Compound; Space group; Case; Method; Remark; Result
MoTa2VC2; Pm; -; r2SCAN-L; doubtful: it includes the strain energy of another functional's geometry; formation energy -0.50 eV per atom
InGa2BAs4; R3m; -; HISS; -; cell volume per atom 21.5 Å³/atom
CdInPS; R3m; +2.4% uniaxial strain along [0001]; PBEsol0; -; computed minimum direct band gap 1.925 eV
CuZnIn2; P63/mmc; -; PET-OMAD-S (machine-learned potential); -; formation energy 0.09 eV per atom